Computed values

InGaZnO₄ (amorphous), In atom (with a share of the trapped electrons; neighbours O at 2.12, 2.16, 2.29 and 2.34 Å; nearest metal In at 2.75 Å; 3.36 Å from the defect) at interstitial H (charge -1; as a hydroxyl; nearest metals Zn at 2.4 Å, Ga at 2.4 Å, Zn at 2.5 Å, In at 2.7 Å and In at 2.8 Å); LAK ΔSCF on r2SCAN geometries (remark: not checked against measurements; a learned potential made the glass; metals trap two of the electrons, and in HSE06 such forms are almost never as stable as charge +1; without the cell's charged background, about 0.2 eV higher per unit of positive charge); In 3d BE shift vs. mean In BE of the defect-free film: -0.44 eV